| Crystal | Case | Method | Remark | IIR per cell (E ⊥ surface) [km/mol] |
|---|---|---|---|---|
| amorphous SiO2 with a surface OH density of 4.1 nm⁻² | band of the bend of CH bonded to two C and Hf (mixed with the C-C stretch of CH bonded to two C and Hf; the 4th highest in wavenumber of 6 such; 2 modes per cell) at the reacting site before the step O-H* + (O)2Hf(C5H5)(NMe2)* → (O)3Hf(C5H5)* + HNMe2 (earlier: HfCp(NMe2)3 binds at O-H and loses NMe2 as HNMe2, then the grafted group loses NMe2 as HNMe2 to another O-H), computational cell 1.5 nm² in area | DFT-PBEsol | not checked against measurements; one small patch, and a learned potential made the glass | 19 |